Computed values

AuAgAl (R3m) | GGA-PBEsol | formation energy from the elements: -0.17 eV/atom
SnSi2N4 (Pm) | PET-MAD-S 1.6 (machine-learned potential) | mean atomic volume: 12.1 Å^3/atom
HfMoCN (P3m1, No. 156), Zr-for-Hf substitution, sublattice concentration 1/9 | GGA-PBEsol | energy of substitution: 0.03 eV
Si8Ge3C5 (I-4m2, No. 119) | DFT-LDA | DOS within ~0.4 eV of E_F: 0.163 states/eV per atom
SnGe2SeTe2 (P3m1) | GGA-PBEsol | hole effective mass (harmonic mean over directions): 0.109 m_0 | polycrystalline shear modulus in the Voigt-Reuss-Hill approximation: 30.78 GPa | Young's modulus E in the Hill approximation: 75.13 GPa | elastic tensor component C11: 99.72 GPa | elastic tensor component C12: 21.76 GPa
Hg2Al3InSe8 (C2, No. 5) | HSE06@PBE | computed bandgap energy: 2.14 eV
Na3LiC2O6 (Cm, No. 8) | GGA-PBEsol (remark: doubtful) | hole effective mass (harmonic mean over directions): 2.904 m_0
germanium disulphide (P42/nmc, No. 137), nanosheet, 3-layer-thick film | PET-MAD-S 1.6+D3(BJ) (machine-learned potential) | energy of cleavage: 0.31 J/m2
YPt2Si2 (P4/nmm), neutral Pt-on-Si antisite (5-fold site), 30-atom cell, from the pure elements | GGA-PBEsol | formation enthalpy: 1.93 eV
CrSiTe3, neutral Cr-on-Si antisite in a sheet, 30-atom cell | r²SCAN | computed max. energy gap near E_F: 0.236 eV | computed E_gap (HOMO-LUMO): 0.236 eV
hcp cobalt metal (P63/mmc, No. 194), (0001)-oriented surface, film thickness 6.0 Å | GGA-PBE | mean nearest-neighbor separation: 2.448 Å | slab thickness between the outermost nuclei: 3.961 Å | minimum nearest-neighbour distance: 2.448 Å
In3GaTe4 (Pm, No. 6), nanosheet, 2-layer-thick film | PBE+D3(BJ) | hole effective mass (harmonic mean over directions): 1.260 m_0
MgPb2 (P-6m2), Bi substituting for Pb (next to 6 Mg and 6 Pb), 1 in 16 | DFT-LDA | energy of substitution: 0.11 eV
titanium(II) selenide, (100) slab, ca. 10 Å thick, outermost selenium exchanged for boron | GGA-PBEsol | work function: 5.04 eV
Zr3Si3N8 (R3) | SevenNet-l3i5+D3(BJ) (machine-learned potential) | B_0: 156 GPa
SnGe2Se3 (Cm) | GGA-PBEsol | mean atomic volume: 23.4 Å^3/atom
alumotantite (aluminum orthotantalate), (010)-oriented surface, film thickness 11.3 Å | GGA-PBEsol | electron affinity: 3.71 eV
TiSn2S6 (C2/m), sheet, 1 layer | r2SCAN+D3(BJ) | hole effective mass (harmonic mean over directions): 0.340 m_0
open-framework elemental silicon (Si24), Sb on a lattice site (site 3 of 3), sublattice concentration 1/36 | GFN1-xTB (tight binding) | computed max. energy gap near E_F: 0.346 eV | computed E_gap (HOMO-LUMO): 0.000 eV; vs observed: undoped Si (open-framework Si24, Cmcm): band gap 1.3 eV (quasidirect)
CoNiGeSi (Pmc21, No. 26) | GGA-PBEsol | DOS within ~0.2 eV of E_F: 0.343 states/eV per atom
SrCaAu4O8 (I-4) | HSE06@PBE | computed bandgap energy: 3.28 eV
Au2CuSn3 (P-3m1, No. 164) | GGA-PBE | formation energy from the elements: -0.15 eV/atom
LiTi3S6 (P-3m1, No. 164), Sn-for-Ti substitution (site 2 of 2), sublattice concentration 1/9 | r2SCAN+rVV10 (remark: doubtful) | DOS within ~0.4 eV of E_F: 0.338 states/eV per atom
hafnium titanate (Cm, No. 8), Nb-for-Ti substitution (6-fold site), 25% Nb doping | GGA-PBEsol | total spin magnetic moment of the cell: 1 μB | max. atomic spin moment m_s: 0.328 μB